Computed values

* monoclinic (P21/c) HfO2 with Eu on 6.25% of the cation sites and compensating vacancies on 1.56% of the O sites, stress-free, one quasi-random Hf30Eu2O63 cell: DFT-HSE06 (remark: not checked against measurements; 4f levels left out) calculated band gap (counting any defect levels) 5.52 eV
* hexagonal wurtzite Al0.67Sc0.33N having Mg on 6.25% of its cation sites and compensating vacancies on 2.08% of its N sites, 0 GPa, Al29Sc16Mg3N47 quasirandom supercell, single configuration: DFT-r2SCAN (remark: the same calculation in HSE06 missed its lab check) calculated band gap (counting any defect levels) 1.92 eV
* boron-doped wurtzite AlN, 16.7% of cation sites, column-ordered along the c direction, unstrained Al40B8N48 supercell: DFT-r2SCAN (remark: the same calculation in HSE06 missed its lab check) calculated band gap (counting any defect levels) 5.16 eV
* a stack of MoSe2, WSe2 and WSe2 (bottom to top) in AbA BaB AcA stacking, sites lettered from the bottom, anions in capitals, strained to a common lattice: r2SCAN+rVV10 (remark: not checked against measurements) calculated band gap 1.16 eV
* Ce-substituted ZrO2 (monoclinic, P21/c) with a Ce cation fraction of 6.25%, epitaxial constraint: polar phase (001), biaxial strain -1%, orientation of lowest energy for this phase, 1 SQS, Zr30Ce2O64: HSE06 on r2SCAN+rVV10 geometries (remark: not checked against measurements) calculated band gap (counting any defect levels) 4.25 eV
* Ce-substituted HfO2 (monoclinic, P21/c) with a Ce cation fraction of 6.25%, epitaxial constraint: polar phase (001), biaxial strain -2%, orientation of lowest energy for this phase, 1 SQS, Hf30Ce2O64: HSE06 on r2SCAN+rVV10 geometries (remark: not checked against measurements) calculated band gap (counting any defect levels) 4.32 eV
* monoclinic P21/c ZrO2 with 6.25% cation-site Ca doping and 3.12% of O sites vacant for charge compensation, epitaxial constraint: polar phase (001), biaxial strain -2%, orientation of lowest energy for this phase, 1 SQS, Zr30Ca2O62: DFT-r2SCAN (remark: not checked against measurements) calculated band gap (counting any defect levels) 3.97 eV
* layered hexagonal (held flat) GaN with B on 16.7% of the cation sites, clamped to the wurtzite phase's (0001) plane at +3% biaxial strain, one quasi-random Ga40B8N48 cell: DFT (LDA) (remark: the same calculation in HSE06 missed its lab check) calculated band gap (counting any defect levels) 1.53 eV
* orthorhombic Hf0.5Zr0.5O2 (Pbcn, nonpolar) doped with 3.12 cation% Ga and 1.56 anion% F, 0 GPa, Zr16Hf15GaO63F quasirandom supercell, single configuration: HSE06 on r2SCAN+rVV10 geometries (remark: not checked against measurements) calculated band gap (counting any defect levels) 6.10 eV
* layered hexagonal phase of GaN containing calcium at 25% and hafnium at 25% of the cation sites, constrained to stay flat, 0 GPa, Ga24Ca12Hf12N48 quasirandom supercell, single configuration: DFT-r2SCAN (remark: the same calculation in HSE06 missed its lab check) calculated band gap (counting any defect levels) 1.59 eV
* antipolar orthorhombic (Pbca) ZrO2 with Al on 6.25% of the cation sites, Sc on 6.25% of the cation sites and compensating vacancies on 3.12% of the O sites, stress-free, one quasi-random Zr28Al2Sc2O62 cell: HSE06 on r2SCAN+rVV10 geometries (remark: not checked against measurements) calculated band gap (counting any defect levels) 5.21 eV
* brookite TiO2 with 2 Pb for Ti and 2 O vacancies in 8 formula units, stress-free P21 structure, lowest-energy arrangement identified: HSE06 on r2SCAN+rVV10 geometries (remark: not checked against measurements; the brookite cell is probably only metastable; the brookite cell is partly reconstructed; the brookite cell's phonons weren't tested) calculated band gap 3.76 eV
* P42/nmc tetragonal ZrO2 containing 6.25% titanium on the metal sites, epitaxial constraint: polar phase (001), biaxial strain -2%, orientation of lowest energy for this phase, 1 SQS, Zr30Ti2O64: HSE06 on r2SCAN+rVV10 geometries (remark: not checked against measurements) calculated band gap (counting any defect levels) 5.18 eV
* rutile-structured TiO2 with Ti-site co-substitution of 1 Mg and 2 Ta per 16-f.u. supercell, lowest-energy configuration found, relaxed to zero stress, space group Cm: DFT (LDA) (remark: not checked against measurements; the rutile cell can't hold a distortion that may lower it) calculated band gap 1.83 eV
* 4-formula-unit SrTiO3 perovskite supercell with 3 Ba substituted for Sr, lowest arrangement found, (001) film at +1% biaxial strain, space group Pmm2: DFT (LDA) (remark: not checked against measurements; for one orientation of the dopants) calculated band gap 2.04 eV
* layered hexagonal Al0.67Sc0.33N with Ti donors on 6.25% of the cation sublattice and compensating metal-site vacancies on 2.08% of it, flat layers imposed, 0 GPa, Al28Sc16Ti3N48 quasirandom supercell, single configuration: HSE06 on r2SCAN+rVV10 geometries (remark: this method missed its lab check) calculated band gap (counting any defect levels) 2.38 eV
* rutile-phase TiO2 containing 2 Al in place of Ti and 1 vacant O site per 16 formula units, lowest-energy configuration found, (101) film under -1% biaxial strain, space group P1: HSE06 on r2SCAN+rVV10 geometries (remark: not checked against measurements; the rutile cell can't hold a distortion that may lower it; for one orientation of the dopants) calculated band gap 3.52 eV
* an α-In2Se3-type monolayer of In2S3, at +1% biaxial strain, relaxed from a polar start, fourfold metal below and sixfold above: DFT-PBEsol (remark: not checked against measurements) calculated band gap 1.14 eV
* (001)-oriented anatase TiO2/HfO2 superlattice, alternating 3 and 1 cation planes, zero stress, space group C2: HSE06 on r2SCAN+rVV10 geometries (remark: not checked against measurements; its symmetry isn't settled) calculated band gap 3.69 eV
* non-polar orthorhombic (Pbcn) HfO2 with Zr on 50% of the cation sites, with the dopants filling adjacent cation planes in turn, normal to the polar phase's a axis, unstrained Hf16Zr16O64 supercell: DFT (LDA) calculated band gap (counting any defect levels) 4.66 eV
* tetragonal (P42/nmc) HfO2 with Si on 6.25% of the cation sites, the dopants occupying adjacent cation planes in turn, normal to the b axis of the polar phase, unstrained Hf30Si2O64 supercell: DFT-HSE06 (remark: not checked against measurements; the tetragonal cell is distorted, and is tetragonal only on average) calculated band gap (counting any defect levels) 6.28 eV
* orthorhombic antipolar HfO2 (space group No. 61, Pbca) containing scandium on 12.5% and niobium on 12.5% of its cation sites, 0 GPa, Hf24Sc4Nb4O64 quasirandom supercell, single configuration: DFT (LDA) (remark: not checked against measurements) calculated band gap (counting any defect levels) 3.04 eV
* TiO2 in the rutile structure with Al on 1 of the Ti sites and H on 1 of the interstitial sites in 16 formula units, stress-free P1 structure, lowest-energy arrangement identified: DD-PBE0 on r2SCAN+rVV10 geometries (remark: not checked against measurements; the rutile cell can't hold a distortion that may lower it) calculated band gap 3.18 eV
* wurtzite Al0.67Sc0.33N alloyed with Ga at 16.7% of the cation sites, (0001) film, -1% biaxial strain, Al24Sc16Ga8N48 SQS cell, homogeneous polarization switching via the h-BN-like structure: HSE06 on r2SCAN+rVV10 geometries calculated band gap (at the transition state) 2.77 eV
* Ga- and F-doped o-Hf0.5Zr0.5O2 (Pca2₁), Ga on 6.25% of cation sites and F on 3.12% of anion sites, 0 GPa, Hf15Zr15Ga2O62F2 quasirandom supercell, single configuration: DFT-HSE06 (remark: not checked against measurements) calculated band gap (counting any defect levels) 5.77 eV
* wurtzite Al0.67Sc0.33N with Gd on 16.7% of the cation sites, stress-free, one quasi-random Al24Sc16Gd8N48 cell, uniform polarization reversal through the layered hexagonal structure: HSE06 on r2SCAN+rVV10 geometries (remark: 4f levels left out) calculated band gap (at the transition state) 1.95 eV
* Si-doped antipolar orthorhombic Pbca HfO2 with 3.12% of the cation sites occupied by Si, 0 GPa, Hf31SiO64 quasirandom supercell, single configuration: DFT (LDA) (remark: not checked against measurements) calculated band gap (counting any defect levels) 3.90 eV
* polar Pca2₁ HfO2 containing Sc on 12.5% of cation sites together with compensating O-site vacancies on 3.12% of O sites, (111) thin film under 0% biaxial strain, one quasirandom Hf28Sc4O62 supercell: HSE06 on r2SCAN+rVV10 geometries (remark: not checked against measurements) calculated band gap (counting any defect levels) 5.41 eV
* wurtzite-type AlN containing 4.17 at.% substitutional arsenic on an anion basis, unstrained Al48N46As2 supercell: DFT-r2SCAN (remark: the same calculation in HSE06 missed its lab check) calculated band gap (counting any defect levels) 3.80 eV
* wurtzite-phase Al0.83Sc0.17N in which 2.08% vacancies on the cation sublattice are compensated by 2.08% vacancies on the nitrogen sublattice, 0 GPa, Al39Sc8N47 quasirandom supercell, single configuration: DFT-HSE06 (remark: this method missed its lab check) calculated band gap (counting any defect levels) 2.19 eV
* polar Pca2₁ Hf0.5Zr0.5O2 containing Mg on 3.12% of cation sites together with compensating O-site vacancies on 1.56% of O sites, epitaxial constraint: polar phase (001), biaxial strain -2%, orientation of lowest energy for this phase, 1 SQS, Zr16Hf15MgO63: DFT (LDA) (remark: not checked against measurements) calculated band gap (counting any defect levels) 3.69 eV
* Ruddlesden-Popper Sr4Ti3O10 with 2 Al for Ti and 1 O vacancy in 2 formula units, lowest arrangement found, stress-free, space group Amm2: DFT-PBEsol (remark: not checked against measurements) calculated band gap 1.47 eV